Computed values

Q: What does HISS give for the (V_Ga + In_Ga) complex in wurtzite GaN (net spin 1 μB at charge -2 and 0 μB at charge -3) (remark: such values missed their lab check)?
A: The emission width at 0 K (electron capture at charge -2) is 0.44 eV and the emission width at 0 K (hole capture at charge -3) is 0.42 eV.

Task: estimate the HISS result for Bi on Si's site next to interstitial Cl in diamond cubic Si (space group Fd-3m) (net spin 1 μB at charge +1 and 0 μB at charge 0) (remark: it has rearranged away from the named sites; one charge is never the lowest (negative U); the pair isn't bound at some charges; such values missed their lab check).
Answer: emission width at 0 K (electron capture at charge +1) 0.08 eV and emission width at 0 K (hole capture at charge 0) 0.08 eV

Q: What does HISS give for Cu on Ga's site in zinc-blende GaAs (space group F-43m) (net spin 1 μB at charge -1 and 0 μB at charge -2) (remark: such values missed their lab check)?
A: The emission width at 0 K (electron capture at charge -1) is 0.11 eV and the emission width at 0 K (hole capture at charge -2) is 0.10 eV.

Task: estimate the HISS result for the (N_i + Ti_Hf) complex in baddeleyite-type HfO2 (net spin 1 μB at charge -2 and 0 μB at charge -3, in a metastable form at charge -2) (remark: one charge is never the lowest (negative U); the same atoms are lower as another defect; the host also self-traps holes; such values missed their lab check).
Answer: emission width at 0 K (hole capture at charge -3) 0.55 eV

Task: estimate the HISS result for the point defect Tc_Si in beta-N4Si3 (space group P6_3/m) (net spin 1 μB at charge -2 and 0 μB at charge -3, in a metastable form at charge -2) (remark: one charge is never the lowest (negative U); such values missed their lab check).
Answer: emission width at 0 K (electron capture at charge -2) 0.52 eV and emission width at 0 K (hole capture at charge -3) 0.54 eV

Q: What does HISS give for Ga on Zn's site next to a vacancy of Zn in InGaZnO4 (space group P2/m) (with its cations ordered, net spin 1 μB at charge 0 and 0 μB at charge -1) (remark: one charge is never the lowest (negative U); such values missed their lab check)?
A: The emission width at 0 K (electron capture at charge 0) is 0.54 eV.

Q: What does DD-r2SCAN give for the (V_Al + Si_Al) complex in wurtzite AlN (net spin 3 μB at charge +1 and 2 μB at charge 0) (remark: the spin is unsure; such values missed their lab check)?
A: The emission width at 0 K (electron capture at charge +1) is 0.46 eV and the emission width at 0 K (hole capture at charge 0) is 0.56 eV.

Task: estimate the HSE06 hybrid DFT result for the point defect Ti_W in 2H-Se2W (net spin 0 μB at charge 0 and 1 μB at charge -1) (remark: the spin is unsure; such values missed their lab check).
Answer: emission width at 0 K (electron capture at charge 0) 0.03 eV and emission width at 0 K (hole capture at charge -1) 0.04 eV

Q: What does HISS give for Nb on In's site in zinc-blende InP (space group F-43m) (net spin 0 μB at charge +2 and 1 μB at charge +1) (remark: such values missed their lab check)?
A: The emission width at 0 K (electron capture at charge +2) is 0.17 eV.

Task: estimate the r2SCAN meta-GGA result for the point defect Fe_Hf in HfO4Zr (space group Pc) (net spin 5 μB at charge -1 and 4 μB at charge -2) (remark: such values missed their lab check).
Answer: emission width at 0 K (electron capture at charge -1) 0.51 eV

Q: What does DD-r2SCAN give for C on O's site next to interstitial H in beta-Ga2O3 (space group C2/m) (on the O site with 3 Ga neighbours at a mean 1.91 Å, net spin 0 μB at charge +3 and 1 μB at charge +2, in a metastable form at charge +3) (remark: it has rearranged away from the named sites; one charge is never the lowest (negative U); such values missed their lab check)?
A: The emission width at 0 K (electron capture at charge +3) is 0.56 eV.

Task: estimate the r2SCAN meta-GGA result for a vanadium-on-titanium substitution in anatase O2Ti (net spin 1 μB at charge 0 and 2 μB at charge -1) (remark: the host also self-traps holes; such values missed their lab check).
Answer: emission width at 0 K (hole capture at charge -1) 0.47 eV

Q: What does HISS give for the (H_i + V_Ge) complex in zinc-blende GeSi (an ordered alloy, net spin 0 μB at charge -1 and 1 μB at charge -2) (remark: the same atoms are lower as another defect; the spin is unsure; a lower electronic state was found; such values missed their lab check)?
A: The emission width at 0 K (hole capture at charge -2) is 0.03 eV.

Q: What does DD-r2SCAN give for the point defect C_i in C (space group Fd-3m) (net spin 1 μB at charge +1 and 0 μB at charge 0) (remark: a lower electronic state was found; the spin is unsure; may be a broken-symmetry spin state; such values missed their lab check)?
A: The emission width at 0 K (electron capture at charge +1) is 0.25 eV and the emission width at 0 K (hole capture at charge 0) is 0.35 eV.

Task: estimate the HSE06 hybrid DFT result for the point defect Cu_Mg in periclase (MgO) (net spin 2 μB at charge +1 and 1 μB at charge 0) (remark: such values missed their lab check).
Answer: emission width at 0 K (electron capture at charge +1) 0.72 eV

Task: estimate the HISS result for the point defect Cu_Zr in baddeleyite (O2Zr) (net spin 2 μB at charge +1 and 1 μB at charge 0) (remark: the same atoms are lower as another defect; such values missed their lab check).
Answer: emission width at 0 K (electron capture at charge +1) 0.51 eV